Calculated properties

At the DFT (PBE) level, VGeSi in I4mm shows a density of 6.038 g/cm^3, a nearest-neighbor distance averaged over all atoms of 2.608 Å, a unit-cell edge length a of 3.218 Å, a lattice constant c of 8.055 Å and an avg. NN distance at the V site (10 neighbors) of 2.644 Å.
At the MACE-MPA-0 (machine-learned potential) level, Na$_3$LiBr$_4$ in P$\bar{4}$3m shows a G$_{VRH}$ of 2.15 GPa, an E$_{VRH}$ of 6.16 GPa, an elastic modulus C$_{11}$ of 15.73 GPa, an elastic modulus C$_{12}$ of 14.41 GPa, an elastic modulus C$_{44}$ of 4.49 GPa and a VRH Poisson's ratio of 0.431.
At the WC level, rhombohedral perovskite potassium niobate (remark: doubtful) shows a hole effective mass m$_h$* harmonically averaged over directions of 1.729 m_e.
At the rev-vdW-DF2 level, In$_2$TeSe in P6$_3$mc shows a bulk modulus K of 23 GPa.
According to DFT (PBEsol), Hg$_6$ZnSeTe$_6$ in R3m (under uniaxial strain of +2% in the [0001] direction) has an energy relative to the unstrained structure of 2.291 meV/atom and an axial stress under uniaxial loading (tensile positive) of 1.146 GPa.
At the DFT (PBEsol) level, SiSn in P3m1 shows a G$_{VRH}$ of 35.92 GPa, an E$_{VRH}$ of 90.21 GPa, an elastic modulus C$_{11}$ of 113.8 GPa, an elastic modulus C$_{12}$ of 39.64 GPa, an elastic modulus C$_{13}$ of 28.15 GPa and an elastic modulus C$_{33}$ of 134.7 GPa.
According to r2SCAN meta-GGA, a two-dimensional crystal of boron nitride (strained +0.8% along both in-plane axes) has an energy relative to the unstrained structure of 3.710 meV/atom and a mean normal membrane stress (tension positive) of 2.843 N/m.
According to DFT (PBE), Mg$_2$GeSiN$_4$ in Pc has a unit-cell edge length a of 5.125 Å, a unit cell dimension b of 6.583 Å, a lattice constant c of 5.421 Å, a density of 3.729 g/cm^3, a nearest-neighbor distance averaged over all atoms of 1.870 Å and a β (conventional cell) of 90.03 °.